Pb3Hg2S5 (R3m, rhombohedral)
functional: r2SCAN+rVV10
directionally averaged hole effective mass (harmonic mean): 0.867 m₀

Mg4Ni3In (P4/mmm), on the lattice of Mg4Pd3In
functional: r2SCAN meta-GGA
density of states within about 0.2 eV of the Fermi energy: 0.534 states/eV per atom

CoGe2 (Cmce)
functional: r2SCAN meta-GGA
θD^el: 425.6 K

CCl3F3Si (C2/m), at 3 GPa
functional: rVV10
remark: without LO-TO splitting
highest optical phonon frequency at Γ: 1150 cm^-1

ordered GaSe0.5S0.5 (R3m, rhombohedral), +2% (0001) biaxial strain
functional: DFT-LDA
directionally averaged hole effective mass (harmonic mean): 0.208 m₀
E_strain: 6.513 meV/atom
avg. in-plane stress (+ = tension): 2.424 GPa

Sc3YSe3S3 (R3, rhombohedral)
functional: HSE06 hybrid DFT
calculated minimum vertical band gap: 2.668 eV

Hf2PtNiSi2 (R3m)
functional: mBEEF
directionally averaged hole effective mass (harmonic mean): 0.708 m₀

NiPtPdSi3 (P4mm, tetragonal), at 20 GPa
functional: rev-vdW-DF2
density of states within about 0.2 eV of the Fermi energy: 0.267 states/eV per atom